Simulation summary

Formula; System; Functional; Remark; Result
OH-terminated amorphous SiO2 (4.1 OH nm⁻²); band of the twist of SiH2 bonded to I and O (one mode per cell) at the reacting site after the step O-H* + SiH2I2 → O-SiH2I* + HI, A_cell = 1.5 nm²; rev-vdW-DF2; "not checked against measurements; one small patch, and a learned potential made the glass; the product may have lower forms"; out-of-plane IR intensity per cell 15 km/mol
clean Si(111)-2×2 with adatoms; band of the Si-H stretch of SiH bonded to three Si (one mode per cell) at the reacting site after the step GeH4(g) → GeH3* + H* (at an adatom and the nearest rest atom (bare Si and bare Si)), A_cell = 1.5 nm²; DFT (PBEsol); "not checked against measurements; the product may have lower forms; rough, from few k-points"; absolute IR intensity A per cell (E ∥ surface, both directions summed) 1.2 km/mol
Ge(100)-(2×1) surface made up of H–Ge–Ge–OH dimers with all OH groups on one side of the row; "band of the Ge-O stretch of O bonded to Ge and Si (mixed with the Si-O stretch of O bonded to Ge and Si; one mode per cell) at the reacting site after the step O-H* + SiMe3(NMe2) → O-SiMe3* + HNMe2, A_cell = 1.3 nm²"; rev-vdW-DF2; "not checked against measurements; the product may have lower forms"; out-of-plane IR intensity per cell 2.2 km/mol
β-Si3N4(0001) covered with NH2 (6.0 nm⁻²) and NH (6.0 nm⁻²); "band of the antisymmetric deformation of CH3 bonded to N (mixed with the umbrella of CH3 bonded to N; 8 modes per cell) at the reacting site after the step N-H* + SiMe2(NMe2)2 → N-SiMe(NMe2)2* + CH4, A_cell = 1.5 nm²"; DFT (PBEsol); "not checked against measurements; the product may have lower forms"; out-of-plane IR intensity per cell 41 km/mol